Calculations on a Si dangling bond backed by two O and one Si near the SiO2/Si(110) interface (depth in a-SiO2 = 1.4 Å, relative to interface 1) with hybrid DFT (HSE06) (remark: one site in one model) yield a total spin magnetic moment (q = -1) of 0.00 Bohr magnetons, a shortest bond length of the Si atom, to O, charge state -1 of 1.684 Å and an intrinsic atomic orbital charge, Si atom, q = -1 of 0.68 e.